{"formula": "hafnon (hafnium silicate)", "case": "vacancy–F defect pair (VO–FO), charge 0, spin 1/2, about Cs symmetry, nucleus: Hf with 7 O at 2.08 to 2.27 Å, 2.98 Å from the atom with the most spin", "xc": "r2SCAN on HSE06 geometries", "remark": "this charge is never the stable one", "net unpaired spin inside the atomic Voronoi polyhedron [electrons]": 0.055}
{"formula": "antipolar o-Hf0.25Zr0.75O2 (Pbca) with 6.25% Ba cation substitution compensated by 3.12% vacancies on the O sublattice", "case": "stress-free, one quasi-random Zr23Hf7Ba2O62 cell", "xc": "DFT-LDA", "remark": "not checked against measurements", "shortest edge length of the pseudo-cubic unit cell [Å]": 4.971, "length of the middle pseudocubic axis [Å]": 5.084, "largest pseudocubic lattice parameter [Å]": 5.245}
{"formula": "amorphous In-Zn-O with In:Zn = 2:1", "case": "O atom (bonded to 3 In and 1 Zn at 2.16 to 2.32 Å), defect-free, quenched sample 6", "xc": "HSE06 on r2SCAN geometries", "remark": "such values missed their lab check; a learned potential made the glass", "¹⁷O C_Q [MHz]": -3.07}
{"formula": "aqueous oxidation of the Si-H bond of Si(CH3)3-H (a cluster model of hydrogen-rich SiC or SiCO) by H2O2", "case": "3 further explicit waters, etchant at 1 mol/L, one-step oxidation", "xc": "ωB97M-V/SMD//B3LYP-D4", "remark": "this method missed its lab check; B3LYP-D4 and ωB97M-V disagree, so the saddle may be misplaced; probably too high, as this functional overestimates saddles with a long O-O bond", "Gibbs free energy barrier at 25 °C (largest rise from the reactants or any preceding minimum) [kJ/mol]": 165.0, "lg(k/s⁻¹) per bond from Eyring theory at 25 °C and c(etchant) = 1 mol/L": -16.1, "Eyring log(k2/M⁻¹ s⁻¹) per bond at 25 °C and infinite dilution": -16.1}
{"formula": "bulk GaAs (F-43m) in which 3.12% of the gallium sites are occupied by boron (impurity density 6.9×10²⁰ cm⁻³)", "case": "periodic array of neutral dopants, at the undoped r2SCAN lattice, no spin-orbit coupling", "xc": "r2SCAN meta-GGA", "remark": "not checked against measurements", "doping-induced shift of the lowest level of the split conduction band edge [eV]": -0.108, "lowest-sublevel spectral weight of the split conduction band minimum (CBM) [%]": 89, "conduction band edge shift ΔEc on doping (second-lowest split level) [eV]": 0.320, "CB-edge spectral weight in the 2nd-lowest split level [%]": 10}
{"formula": "aluminum nitride (AlN)", "case": "Ir at the Al position (IrAl), net spin 2 μB at charge -2 and 1 μB at charge -3, in a metastable form at charge -3", "xc": "r2SCAN meta-GGA", "remark": "such values missed their lab check", "energy released on relaxing charge state -2 from the equilibrium geometry of charge state -3 to its own [eV]": 0.84, "HR factor, q = -2, starting at the q = -3 geometry": 33, "effective vibrational quantum ħΩ at charge -2 along the generalized coordinate Q between charge states -2 and -3 [meV]": 21, "energy released on relaxing charge state -3 from the equilibrium geometry of charge state -2 to its own [eV]": 0.73, "HR factor, q = -3, starting at the q = -2 geometry": 27, "effective vibrational quantum ħΩ at charge -3 along the generalized coordinate Q between charge states -2 and -3 [meV]": 21}
{"formula": "Ti2N", "sg": "P42/mnm", "case": "interstitial Fe", "xc": "optB86b-vdW on r2SCAN geometries", "remark": "not checked against measurements", "heat of solution of Fe from bulk iron [eV]": 3.01}
{"formula": "amorphous In-Zn-O with In:Zn = 1:3", "case": "O atom (bonded to 1 In and 3 Zn at 1.90 to 2.17 Å), defect-free, quenched sample 5", "xc": "HSE06 on r2SCAN geometries", "remark": "such values missed their lab check; a learned potential made the glass", "¹⁷O C_Q [MHz]": 1.09}
{"formula": "aqueous Si–Si bond cleavage in SiH(OH)2-SiH3 (a cluster model of silicon) by H2O with the assistance of NH3", "case": "3 further explicit waters, etchant at 1 mol/L, associative path", "xc": "PBE0-D3(BJ)/SMD//B3LYP-D4", "remark": "this method missed its lab check; in ωB97M-V/SMD it lies below a neighboring minimum, so is no barrier from that side", "ΔG‡(TS1) vs. separated reactants (Si–O formation, 25 °C) [kJ/mol]": 47.9, "Gibbs energy ΔG of transition state 2 (transfer of hydrogen) relative to the infinitely separated reactants at 25 °C [kJ/mol]": 43.7}
{"formula": "amorphous In-Ga oxide (In:Ga = 1:2)", "case": "Ga atom (bonded to 6 O at 1.94 to 2.08 Å), defect-free, quenched sample 3", "xc": "r2SCAN meta-GGA", "remark": "such values missed their lab check; a learned potential made the glass", "⁷¹Ga quadrupole coupling C_Q (eQV_zz/h) [MHz]": 8.7, "η (EFG)": 0.17}
{"formula": "gaseous Ru(iPrCp)2", "case": "name: bis(isopropylcyclopentadienyl)ruthenium", "xc": "binary-encounter-Bethe (BEB) theory on Hartree-Fock orbitals with an ωB97M-V threshold", "remark": "not checked against measurements", "total EI cross section (8 eV) [Å²]": 0.351, "total EI cross section (10 eV) [Å²]": 1.72}
{"formula": "amorphous InGaZnO4 network", "case": "reaction Zn-O + H2 → Zn-H + H-O of one molecule with one Zn-O bond, at one 2.05 Å bond picked as typical, with the attacked Zn bonded to 5 O, and the leaving O to 2 In and 2 Zn at angles of 94°, 101° and 118° to the bond", "xc": "PBE0-D3(BJ) on r2SCAN+rVV10 geometries", "remark": "not checked against measurements; a learned potential made the glass; the search is unsure in glasses with a metal", "ΔE(free molecule + empty glass → pre-reaction complex) [eV]": 1.20}
{"formula": "an extra F atom in amorphous WN", "case": "in one cell, at the highest saddle of the easiest endless path, with nearby atoms W 1.99, W 2.13, W 2.14, N 2.26, N 2.27 Å away, without zero-point energy", "xc": "PBEsol on rescaled r2SCAN geometries", "remark": "not checked against measurements; a cell of the glass isn't fully settled; the settled glass's own saddles weren't calculated, which makes the barrier unsure; for H in metallic glasses such barriers are mostly above the measured ones; a learned potential made the glass", "Ea for permeation from F2(g) per atom [eV]": -0.03}
{"formula": "Y-doped tetragonal (P42/nmc) Hf0.75Zr0.25O2 with Y on 12.5% of cation sites and compensating vacancies on 3.12% of O sites", "case": "stress-free, one quasi-random Hf21Zr7Y4O62 cell", "xc": "HSE06 on r2SCAN+rVV10 geometries", "remark": "not checked against measurements", "HOMO offset relative to the polar orthorhombic Pca2_1 phase, with levels aligned at the anions [eV]": -0.05, "ΔEC relative to the polar Pca21 phase (aligned at the anions) [eV]": 0.43}
{"formula": "reaction Ti(CH3CH(CH3)O)4* → Ti(CH3CH(CH3)O)3(CH3C(CH3)O)* + H* on Si/Ti-terminated Ti5Si3(0001)", "xc": "RPBE//rev-vdW-DF2", "remark": "this method puts whole depositions too far uphill; the program warned about an electronic state", "reaction energy relative to isolated adsorbed species, without coadsorbate interactions [eV]": 0.04}
{"formula": "tetragonal lead titanate", "sg": "P4mm", "case": "Se at the O position (SeO), on the 1b site with 1 Ti neighbours at a mean 1.76 Å", "xc": "HSE06 hybrid DFT", "Se–O nearest-neighbour bond length for charge +6 [Å]": 1.70, "Δr(Se) from the lattice site, q = +6 [Å]": 1.92, "Se–Ti nearest-neighbour bond length for charge +1 [Å]": 2.46, "Δr(Se) from the lattice site, q = +1 [Å]": 0.02, "Se–Ti nearest-neighbour bond length for charge 0 [Å]": 2.39, "Δr(Se) from the lattice site, q = 0 [Å]": 0.03}
{"formula": "zirconia (ZrO2)", "sg": "P21/c", "case": "cleavage on the (010) plane, baddeleyite structure, axes a < b < c, β = 99°, cut between atomic planes 0.08 Å apart, with O outermost on both sides", "xc": "r2SCAN meta-GGA", "remark": "not checked against measurements; may depend on the slab's thickness; the slab may have begun to change phase, so it may depend on the thickness", "ideal work of separation to form two surfaces relaxed with (1×1) periodicity [J/m²]": 2.98}
{"formula": "hydroxylated rutile SnO2(110), with 4.7 terminal OH and 4.7 bridging OH per nm²", "case": "etch step *Sn + *OH + HBr(g) → *Sn-Br + H2O(g) (HBr turning OH into H2O), 1.29 nm² cell", "xc": "r2SCAN+rVV10", "remark": "sensitive to the slab's thickness", "new Sn-Br bond length in the product [Å]": 2.59}
{"formula": "Ta atom dissolved interstitially in amorphous SiO2", "case": "charge +3, mean over cells' lowest sites", "xc": "r2SCAN meta-GGA", "remark": "this method missed its lab check; a learned potential made the glass", "dNN of Ta [Å]": 1.81}
{"formula": "antipolar o-Hf0.5Zr0.5O2 (Pbca) with 6.25% Al cation substitution compensated by 1.56% vacancies on the O sublattice", "case": "clamped to the polar phase's (001) plane at +1% biaxial strain, in its own lowest orientation, one quasi-random Hf15Zr15Al2O63 cell", "xc": "DFT-LDA", "remark": "not checked against measurements", "total energy relative to the ferroelectric orthorhombic (Pca2_1) film [meV per formula unit]": -5.1}
{"formula": "clean (0001) surface of cobalt", "case": "Cl atom (in Cl4W; bonded to W, and to 2 Co of the surface; Cl-W 2.43 Å, Cl-surface Co 2.49 to 2.55 Å) of reacted WCl6 (split into Cl4W (on Co) and 2 × Cl (on Co)), coverage 1.19 per nm²", "xc": "r2SCAN ΔSCF on r2SCAN+rVV10 geometries", "remark": "its lab check passed, but had no case like this; other products may be lower", "binding energy of the Cl 2p3/2 photoemission line (zero at the Fermi level, calibrated using one measured line) [eV]": 199.07}
{"formula": "rock salt Zn0.67Mg0.33O with In on 12.5% of the cation sites and compensating vacancies on 6.25% of the cation sites", "case": "stress-free, one quasi-random Zn23Mg16In6O48 cell", "xc": "HSE06 on r2SCAN+rVV10 geometries", "remark": "the same calculation in r2SCAN+rVV10 missed its lab check", "E − Ewz [meV per formula unit]": 7.7}
{"formula": "Si4O5N2 on (001)-oriented Si", "case": "N atom (bonded to 3 Si at 1.74 to 1.75 Å; 2.8 Å from the defect's centre; 1.4 Å into the amorphous Si4O5N2 from the interface) at a Si dangling bond (backed by three Si, a centre of the Pb family) with N in place of the Si (charge 0; 0.8 Å into the Si from the interface) in a stack", "xc": "PBEsol ΔSCF on HSE06 geometries", "remark": "atoms' shifts narrowly missed their lab check; one small model of the interface", "N 1s binding energy shift with respect to the same atom without the defect [eV]": 0.22, "N 1s core-level shift in the initial-state approximation, with respect to the same atom in the absence of the defect [eV]": 0.19, "N 1s chemical shift due to final-state effects, relative to the same atom in the defect-free system [eV]": 0.03}
{"formula": "distorted, bare (100) slab of cubic TaN", "case": "N atom (bonded to 2 C and Sn, and to Ta of the surface; one of 2 alike) of intact adsorbed Sn(NMe2)4, coverage 0.65 per nm²", "xc": "r2SCAN ΔSCF on r2SCAN+rVV10 geometries", "remark": "its lab check passed, but had no case like this; the thin slab distorts; the surface is metastable, as it has a lower form; the slab is probably too thin, so it may be 0.4 eV off; at best metastable, as a reacted form is lower", "binding energy of the N 1s photoemission line (zero at the Fermi level, calibrated using one measured line) [eV]": 399.54, "ΔBE(N 1s) vs. the substrate peak [eV]": 1.12, "initial-state component of the N 1s binding energy shift with respect to the substrate line [eV]": 0.17, "relaxation contribution to the N 1s chemical shift with respect to the substrate peak [eV]": 0.95}
{"formula": "SiGe (F-43m) with V on 3.12% of the Si sites (7.3×10²⁰ cm⁻³)", "case": "ordered alloy, periodic array of neutral dopants, at the undoped r2SCAN lattice, no spin-orbit coupling", "xc": "LAK on r2SCAN geometries", "remark": "the same calculation in HSE06 missed its lab check", "optical effective mass m*_opt (undoped host, rigid bands, same hole concentration) [mₑ]": 0.334, "unscreened plasma energy of the undoped host in the rigid-band approximation at the same hole concentration [eV]": 1.74}
{"formula": "gaseous InMe(hfac)", "case": "name: (hexafluoroacetylacetonato)(methyl)indium", "xc": "binary-encounter-Bethe (BEB) theory on G0W0 levels//ωB97X-D3(BJ)", "remark": "not checked against measurements", "Maxwellian-averaged ionization rate coefficient at an electron temperature of 2 eV [m³/s]": 4.8e-16, "Maxwellian-averaged ionization rate coefficient at an electron temperature of 3 eV [m³/s]": 3.5e-15, "Maxwellian-averaged ionization rate coefficient at an electron temperature of 5 eV [m³/s]": 2.3e-14, "Maxwellian-averaged ionization rate coefficient at an electron temperature of 10 eV [m³/s]": 1.4e-13}
{"formula": "(01-12) face of α-AlF3 after addition of one AlF3 formula unit", "case": "reaction Al(CF3COO)3* → Al(CF3COO)3(g) at the added Al atom (originally bonded to 5 F), 1.92 nm² cell", "xc": "RPBE//r2SCAN+rVV10", "remark": "not checked against measurements; a state may be metastable", "etch product desorption energy [eV]": 1.08}
{"formula": "zinc-blende GaAs", "sg": "F-43m", "case": "interstitial Au, charge +1, no free-carrier scattering, 1e20 defects/cm³", "xc": "PBEsol (partly with r2SCAN force constants) + T-matrix and Boltzmann transport", "remark": "the same calculation in r2SCAN missed its lab check on dopants that give free carriers; the defect's scattering is probably a little low; rough, as an atom is too loosely held to be harmonic", "phonon thermal conductivity at 200 K [W/mK]": 19.1, "phonon thermal conductivity at 400 K [W/mK]": 11.7, "phonon thermal conductivity at 600 K [W/mK]": 8.59}
{"formula": "clean RuAl(110) surface", "case": "ordered monolayer of the thiol C11H24OS (R-SH → RS* + ½ H2, R = 11-hydroxyundecyl)", "xc": "rev-vdW-DF2", "remark": "this kind of calculation missed its lab check; r2SCAN+rVV10's magnetism here may be an artefact", "optimal packing density among 3.19, 3.99 and 5.32 (lowest energy per molecule) [molecules/nm²]": 3.99}
{"formula": "amorphous form of In2O3", "case": "O atom (bonded to 4 In; 3.93 Å from the defect) at interstitial H (charge +1; as a hydroxyl; nearest metals In at 2.5 Å, In at 2.6 Å, In at 2.7 Å, In at 2.8 Å and In at 2.9 Å)", "xc": "r2SCAN meta-GGA", "remark": "such values missed their lab check; a learned potential made the glass", "¹⁷O C_Q [MHz]": -2.88, "η (EFG)": 0.78}
{"formula": "the reaction CH3OH* → CH2OH* + H* on Ru(10-15) precovered with 8.9 CO per nm²", "case": "1.35 nm² cell", "xc": "optB88-vdW//rev-vdW-DF2", "remark": "the same calculation in rev-vdW-DF2 missed its lab check on clean surfaces' barriers; the barrier may be too high, as the path starts above the reactants' lowest state; the layer rearranges into a higher form than its reference, and a lower one may exist; the search may have missed a lower arrangement of the layer; any barrier to entering the layer is left out", "energy of the activated complex relative to the reactant in the gas phase [eV]": -0.03}
{"formula": "ScF3(100) at its fivefold site", "case": "ligand transfer F* + Zn(CH3)2 → CH3* + ZnF(CH3), which hands CH3 to a top Sc atom (originally bonded to 5 F), 1.62 nm² cell", "xc": "r2SCAN+rVV10", "remark": "the product has a lower form", "new C–Sc bond length in the product [Å]": 2.17}